At the DFT (PBEsol) level, amorphous Ti48Al12N40 (melt-quenched) (remark: a learned potential made the glass) shows a typical distance from each Al atom to its closest Al neighbor of 2.67 Å, a typical Al→N NN distance of 1.98 Å, a typical Al→Ti NN distance of 2.67 Å, a typical distance from each N atom to its closest N neighbor of 2.71 Å, a typical N→Ti NN distance of 1.98 Å and a typical distance from each Ti atom to its closest Ti neighbor of 2.74 Å.
According to DFT (PBEsol), randomly placed Ru atoms on Al sites in RuAl (space group Pm-3m) (defect concentration 24% on the Al sublattice, 11.8 per 100 sites overall, FM starting configuration) has a typical nearest-neighbour Al–Al separation of 2.91 Å, a typical shortest Al–Ru distance for each Al atom of 2.55 Å and a typical nearest-neighbour Ru–Ru separation of 2.57 Å.